- Al3InP2Sb2 (Cm), (010) slab, film thickness 6.3 Å: r2SCAN meta-GGA (remark: doubtful: it includes the strain energy of another functional's geometry) surface energy 0.73 J/m2
- AgAl (P-6m2), (11-20) slab, film thickness 5.9 Å: DFT (PBE) surface energy 0.82 J/m2
- wurtzite CdTe, (11-20) slab, film thickness 11.5 Å: DFT-LDA (remark: doubtful: it includes the strain energy of another functional's geometry) surface energy 0.30 J/m2
- Ga2AsCl (Pmn21), (100) slab, film thickness 6.0 Å: DFT (PBEsol) surface energy 0.35 J/m2
- ThCr2Si2-type BaPd2As2 (I4/mmm), (100) slab, film thickness 6.7 Å: PET-OMat-S (machine-learned potential) surface energy 0.57 J/m2
- KLuF4 (R-3m), (11-20) surface, 5.8 Å film: DFT (PBEsol) surface energy 0.34 J/m2
- AgCu2Sn (Cmcm), (001) slab, film thickness 8.8 Å: MACE-MPA-0 (machine-learned potential) surface energy 0.71 J/m2
- Zr3C2N (P6322), (10-10) surface, 9.7 Å film: PET-OMat-S (machine-learned potential) surface energy 2.28 J/m2
- NaBiO2 (P21/m), (001) slab, film thickness 19.4 Å: SevenNet-0 (machine-learned potential) (remark: doubtful: the cells may differ in a second way, such as a distortion that only some of them made, so their differences needn't come from the stated change) surface energy -0.43 J/m2
- ordered InAs0.4Sb0.6 (R3m), (11-20) slab, film thickness 6.7 Å: DFT (PBEsol) surface energy 0.47 J/m2
- sphalerite (ZnS), (110) slab, film thickness 7.6 Å: MACE-MPA-0 (machine-learned potential) surface energy 0.44 J/m2
- low cristobalite (SiO2), (001) slab, film thickness 8.8 Å: DFT (PBE) (remark: doubtful: it includes the strain energy of another functional's geometry) surface energy 1.90 J/m2; vs expt.: SiO2 (phase not stated): mean surface energy = 0.307 J/m² (silica)
- bcc Fe (Im-3m), (110) slab, film thickness 10.0 Å: DFT (PBE) surface energy 2.50 J/m2; vs expt.: Fe (Im-3m): mean surface energy = 1.95 J/m²
- ordered CdS0.6Se0.4 (Cm), (010) slab, film thickness 4.3 Å: PET-MAD-S 1.6 (machine-learned potential) surface energy 0.35 J/m2
- IrSbTe (Pca21), (100) slab, film thickness 6.4 Å: DFT (PBE) (remark: doubtful: it includes the strain energy of another functional's geometry) surface energy 0.88 J/m2
- Zn2CdS3 (Cmc21), (100) slab, film thickness 17.8 Å: Stillinger-Weber (force field) surface energy 1.13 J/m2